First-principles data

harmonic transition-state theory on RPBE//rev-vdW-DF2 predicts that the reaction TiCpCl3* → Ti(cyclo[CCHCHCHCH])Cl3* + H* on Al-terminated Al3Ti(110) precovered with 7.1 CH3 per nm² (lateral cell area: 1.4 nm²) (remark: the layer has a lower arrangement that the search missed; the search may have missed a lower arrangement of the layer; the layer is metastable; may be too fast, as any rise to the separated fragments isn't counted) has a log10 of the reactive uptake coefficient at 300 °C, excluding site blocking by the layer of -39.4.
rev-vdW-DF2 gives the band of the Si-H stretch of SiH bonded to two Cl and Si (one mode per cell) at the reacting site after the step SiHCl3(g) → SiHCl2* + Cl* (at the two atoms of one dimer (bare Si and bare Si)) on otherwise Cl-covered Si(001)-2×1 (2.4 nm² cell) (remark: not checked against measurements; the product may have lower forms) an out-of-plane IR intensity per cell of 0.1 km/mol.
optB88-vdW on rev-vdW-DF2 geometries predicts that an ordered monolayer of the alcohol C10H5F17O (R-OH → RO* + H*, R = 1H,1H,2H,2H-perfluorodecyl, H* on a surface anion) on bare ZnO(101̄0) in the wurtzite structure (2.98 × 10¹⁴ molecules/cm², 1 per cell) (remark: not checked against measurements; protons moved, so the layer isn't quite the equation's product) has a per-molecule reaction energy ΔEr (from the uncoated surface and gaseous reactant, ΔEr < 0 favorable) of -2.52 eV.
HSE gives a substitutional nitrogen impurity at the oxygen site (NO) in rhombohedral LAO (net magnetization 1 μB (q = +4), 0 μB (q = +3)) (remark: it has rearranged away from the named sites) a (+4/+3) charge transition level above the VBM of 0.50 eV and a (+4/+3) charge transition level below the CBM of 4.97 eV.
r²SCAN+rVV10 predicts that the clean Au(100) surface after uptake of 0.7 H atoms/nm² (A = 1.34 nm² per surface cell) has an initial-state mean Bader charge of the surface gold atoms that go on to bond 1 added H of -0.04 e, a q_Au from Bader analysis, averaged over surface Au with 1 bonded added H, after modification of 0.01 e, a pre-modification average Au–Au back-bond distance (bonds that remain unbroken) at surface Au sites that bind 1 added H of 2.891 Å and a mean Au–Au back-bond length after modification, intact back bonds of surface Au bonded to 1 added H of 2.931 Å.
RPBE predicts that Pd diffusion along the coincidence interface of Ir(111) with Ti-terminated TiN(111) (matched at 16:13 surface cells, rotated by 13.9°, TiN strained by 0.8% and 0.8%) (remark: the same calculation in r2SCAN missed its lab check; an idealized interface; metastable, as the host can rebuild around the defect) has a diffusion activation energy along [1̄01], including any defect formation of 3.44 eV, a diffusion activation energy along [12̄1], including any defect formation of 3.44 eV, a change in diffusion activation energy from bulk to boundary (direction of lowest activation energy) of -0.48 eV and a Qgb − Qv + E_seg (minimum over directions, E_seg < 0 for segregation) of -0.73 eV.
r²SCAN+rVV10 gives the reaction B-N + H2S → B-SH + H-N of one molecule with one B-N bond in amorphous sp²-bonded BN (at one 1.46 Å bond picked as typical, with the attacked B bonded to 3 N, and the leaving N to 3 B at angles of 121° and 129° to the bond) (remark: barely checked against measurements; the glass is a bond-switching model; probably about 0.2 eV too low, to judge by coupled cluster on molecules) a barrier height ΔE‡ relative to the infinitely separated molecule and glass of 1.31 eV and a reaction barrier measured from the molecule's most stable state beside the bond of 1.84 eV.
r²SCAN gives a Si dangling bond (backed by three Si) with added SH near the interface of HfO2 on Si(001) (0.7 Å into the Si from interface 2, the lower (001) face of Si against HfO2) (remark: one site in one model; the passivant also bonds to other atoms; its depth differs with its charge; this method missed its lab check) a d(S-H), q = 0 of 1.351 Å, a harmonic ν(S-H) at charge state 0 of 2601 cm⁻¹, an anharmonic ν̃(S–H) stretch, charge state 0 of 2495 cm⁻¹, a harmonic S–D stretching frequency, charge state 0 of 1867 cm⁻¹ and an anharmonic fundamental S–²H stretch wavenumber, charge state 0 of 1813 cm⁻¹.
HSE06 ΔSCF predicts that an added F atom (bonded to 1 Zn at 2.02 Å and 1 Hf at 2.04 Å with an angle of 122°; 0.5 Å into the amorphous HfO2 from the interface) at an O vacancy with added 2 F (charge +2; 1.5 Å into the amorphous HfO2 from the interface) in a stack of HfO₂ on InGa₃Zn₂O₈ (both amorphous) (remark: atoms' shifts narrowly missed their lab check; one small model of the interface; includes a wider rearrangement of the stack) has a core-level F 1s binding energy (on a scale that puts the mean O 1s line of the amorphous HfO2 at 531 eV, calibrated to one measured line of each element) of 685.56 eV.
HSE06 on r²SCAN geometries predicts that Y on Al's site at the threading edge (a-type) dislocation in AlN in P63mc (Burgers vector 1/3⟨11-20⟩, line along [0001], glide plane (1-100), core structure: 4 ring, one defect per 10.0 Å of line) (remark: the same calculation in r2SCAN missed its lab check in Si; the clean core has a lower form, which was corrected for) has a defect–dislocation binding energy for q = 0, positive for attraction of 3.57 eV.
B3LYP-D4/C-PCM predicts that the intermediate in the aqueous cleavage of the Si-C bond of Si(OH)F2-CH2SiH3 (a cluster model of SiC or SiCO) by water (helped by ethylenediamine) (3 further explicit waters, etchant at 1 mol/L, associative path; at this point: adduct) has a Si(central)–C(leaving) bond length of 1.877 Å.
ωB97M-V//ωB97X-D3(BJ) predicts that the gas-phase ligand-exchange reaction W(CH₃)₆ + AlCl₃ → W(CH₃)₅Cl + Al(CH₃)Cl₂ (remark: not checked against measurements) has a ΔHr(T = 298 K) of -15.8 kJ/mol, a molar Gibbs energy change on reaction at 100 °C and a pressure of 1 bar of -23.0 kJ/mol, a molar Gibbs energy change on reaction at 200 °C and a pressure of 1 bar of -24.4 kJ/mol, a molar Gibbs energy change on reaction at 300 °C and a pressure of 1 bar of -25.7 kJ/mol and a molar Gibbs energy change on reaction at 400 °C and a pressure of 1 bar of -26.9 kJ/mol.
rev-vdW-DF2//r²SCAN+rVV10 gives the reaction Cu* + PF3(g) → Cu(PF3)* at a top Cu atom (originally bonded to 4 Cl) on CuCl₂(001) (A = 1.67 nm² per surface cell) (remark: not checked against measurements; a lower magnetic state may exist; a state may be metastable; its electronic state is in doubt) a ΔE of ligand uptake of 0.41 eV.
DD-r²SCAN + one-dimensional multiphonon theory with HSE06 coupling predicts that the magnesium-hydrogen pair (Mg_Al–Hᵢ) in alpha-aluminum oxide (net magnetization 2 μB (q = +2), 1 μB (q = +1)) (remark: it has rearranged away from the named sites; one charge is never the lowest (negative U); such values missed their lab check badly, and real capture can be far faster) has a direct non-radiative multiphonon capture cross-section for holes at room temperature, defect initially in charge state +1 of 1.7e-17 cm².
r²SCAN ΔSCF on r²SCAN+rVV10 geometries gives a Cl atom (bonded to Al) of intact adsorbed AlCl3 on clean (1̄11) face of HfO₂ in the monoclinic phase (0.76 nm⁻² coverage) (remark: its lab check passed, but had no case like this) a binding energy Eb of the chlorine 2p3/2 level with respect to the vacuum level of the surface without adsorbates (calibrated to one measured line) of 204.19 eV.
PW6B95-D3(BJ)//ωB97X-D3(BJ) predicts that the gas-phase reaction WBr₄Cl + HCl → WBr₃Cl₂ + HBr (remark: the same calculation in ωB97M-V missed its lab check on transition metals' reaction enthalpies; strong spin-orbit coupling is left out) has a ΔHr(T = 298 K) of 4.4 kJ/mol.
HSE06-D3(BJ)//r²SCAN+rVV10 predicts that the etch step (*NH)3SiF + HF(g) + NH3(g) → (*NH)2SiF2 + *NH2 + NH3(g) (HF breaking the Si-N back bond, with NH3 as the proton's relay; NH in place of three of the site's O neighbours) on hydroxylated α-cristobalite SiO₂(101) with 4.9 single silanols per nm² (A = 1.63 nm² per surface cell) (remark: not checked against measurements) has an energy of the separated products relative to the separated reactants of -0.43 eV, a ΔE_rxn (separated reactants → separated products, most favourable site found) of -0.58 eV, a reaction energy with products still adsorbed, relative to the separated reactants of -1.04 eV and a product desorption energy of 0.61 eV.
transition-state theory on RPBE//r²SCAN+rVV10 predicts that the etch step (*N)2(*NH)SiF + FNO(g) → (*N)2SiF2 + *NH(NO) (FNO breaking the Si-N back bond (to *NH)) on (0001) face of beta-Si₃N₄ bearing 6.0 fluorine atoms and 6.0 NH groups per square nanometer (1.50 nm² slab model) (remark: r2SCAN+rVV10 missed its lab check on barriers; a lower path may exist) has a log10 reaction rate (s⁻¹ per free site, from gas, 1 Torr, 25 °C) of -33.8, a log10 reaction rate (s⁻¹ per free site, from gas, 1 Torr, 250 °C) of -19.2 and a log10 reaction rate (s⁻¹ per free site, from gas, 1 Torr, 600 °C) of -11.3.
optB86b-vdW on r²SCAN geometries predicts that vacancy-assisted lanthanum migration in OsAl in Pm3̄m, no. 221 (initial configuration La on Os site plus V(Os), ground-state pair has La shifted to the Al site) (remark: the same calculation in r2SCAN missed its lab check; an upper bound) has a Q at fixed vacancy concentration of 2.45 eV.
r²SCAN ΔSCF gives a Zn atom (with a share of the trapped electrons; neighbours O at 1.98, 2.17 and 2.20 Å; nearest metal In at 2.58 Å; 1.57 Å from the defect) at an O vacancy with one H 3.0 Å away (charge -1; as H on metal; the missing O was bonded to 1 In, 1 Ga and 1 Zn; the metals nearest to the vacant site are Zn at 1.6 Å, In at 2.0 Å, Ga at 2.5 Å, Zn at 3.1 Å and Zn at 3.5 Å) in a-InGaZnO₄ cooled at a rate of 270 × 10¹² K/s (remark: not checked against measurements; a learned potential made the glass; it may ionize in a larger cell; metals trap two of the electrons, and in HSE06 such forms are almost never as stable as charge +1; includes a lasting rearrangement of the glass; without the cell's charged background, about 0.2 eV higher per unit of positive charge) a XPS chemical shift ΔEb of the Zn 2p level relative to its mean in the defect-free film of -0.02 eV.
r²SCAN+rVV10//rev-vdW-DF2 gives the reaction Ir(EtCp)(chd)* → Ir(cyclo[C(CH2CH2)CHCHCHCH])(chd)* + H* on Ir(100) (chd: 1,3-cyclohexadiene) (remark: this method puts whole depositions too far uphill; an adsorbed state has a lower form, perhaps behind a barrier; an adsorbate's ring lies on the surface, and has nearly left its metal) a reaction energy at infinite separation of the adsorbed species of -4.68 eV.
collision-limit rate theory on r²SCAN-D4//ωB97X-D3(BJ) predicts that the protonolysis reaction RhCl(PF₃)₂ + (CH₃)₃CNH₂ → Rh((CH₃)₃CNH)(PF₃)₂ + HCl in the gas phase (remark: the same calculation in ωB97M-V missed its lab check on rates; no saddle was found, and the real rate may be far lower; the pair may be trapped as a complex) has a log10 k∞ at 100 °C (upper limit, k∞ in cm³ molecule⁻¹ s⁻¹) of -19.0, a log10 k∞ at 200 °C (upper limit, k∞ in cm³ molecule⁻¹ s⁻¹) of -17.4, a log10 k∞ at 300 °C (upper limit, k∞ in cm³ molecule⁻¹ s⁻¹) of -16.3 and a log10 k∞ at 400 °C (upper limit, k∞ in cm³ molecule⁻¹ s⁻¹) of -15.5.
DD-PBE0 + transition-state theory with r²SCAN prefactors predicts that (N₂)_i in a-InZnO (In:Zn = 2:1) (averaged over sites bordering voids) (remark: a learned potential made the glass; not checked against measurements; a lower hop is often missed; one hop doesn't show how mobile it is) has a common logarithm of the N₂ jump rate over the lowest barrier, per second, 100 °C, charge state 0 of -5.2, a common logarithm of the N₂ jump rate over the lowest barrier, per second, 250 °C, charge state 0 of -0.2 and a common logarithm of the N₂ jump rate over the lowest barrier, per second, 400 °C, charge state 0 of 2.6.
HSE06 on r²SCAN geometries gives a single Pd atom inserted into an amorphous SiCN:H network with 39 at.% H (total charge +1, EF halfway between the band edges, sample mean over cells with the metal at each cell's lowest-energy site) (remark: not checked against measurements; the glass is a bond-switching model) a solution energy relative to a free Pd atom of -0.81 eV.